Computed values

transition-state theory on r²SCAN+rVV10 predicts that the reaction SiH2Cl2(g) → SiHCl2* + H* (dissociative adsorption) at the two atoms of one dimer (bare Si and bare Si) on otherwise H-saturated 3C-SiC(001)-2×1 slab (1.52 nm² cell) (remark: this method missed its lab check on barriers; a barrierless path may exist) has a log10 of the rate of crossing the barrier in s⁻¹ (from the gas at 1 Torr, per free site, 1100 °C) of 2.5, a log10 of the rate of crossing the barrier in s⁻¹ (from the gas at 1 Torr, per free site, 1350 °C) of 2.4, a log10 of the rate of crossing the barrier in s⁻¹ (from the gas at 1 Torr, per free site, 1600 °C) of 2.3, a log10 of the rate constant of crossing the barrier in s⁻¹ (from the adsorbed state, 1100 °C) of 11.7, a log10 of the rate constant of crossing the barrier in s⁻¹ (from the adsorbed state, 1350 °C) of 11.8 and a log10 of the rate constant of crossing the barrier in s⁻¹ (from the adsorbed state, 1600 °C) of 11.8.
rev-vdW-DF2 gives ε-TaN(10-11), N-terminated, with one top-plane N replaced by In (In relaxes off the site) (remark: this method missed its lab check on pure metals; metastable, as the impurity lies lower away from the site; reference state: metastable, as a structure with a displaced host atom lies over 1 eV lower) a segregation energy (from the like site 4.8 Å deep, negative if this site is favored) of -8.96 eV.
HSE06 predicts that missing O atom near the interface of an Al₂SiO₅ film on GaN(0001) (1.1 Å into the amorphous Al2SiO5 from interface 2, the N face, (000-1), of GaN against Al2SiO5, at a site bonded to 2 Al + 1 Si) (remark: one site in one model) has a net spin moment (charge state +2) of 0.00 μB and a shortest distance across the vacancy, Al-Al (charge state +2) of 3.24 Å.
HSE06 predicts that a Rh atom occupying an In lattice site in cubic ordered In₀.₂₅Al₀.₇₅P (space group P-43m) (an ordered alloy, with the pure elements as reservoirs) (remark: a hybrid suits this metal reservoir poorly; not checked against measurements) has a formation energy with Fermi level at valence band top (charge -2) of 4.96 eV.